DFT results

Within vdW-DF2, pyridine adsorbed on bare TiC(100) (coverage 0.82 per nm², intact) is found to have a minimum N-Ti distance between adsorbate N and surface Ti of 2.43 Å.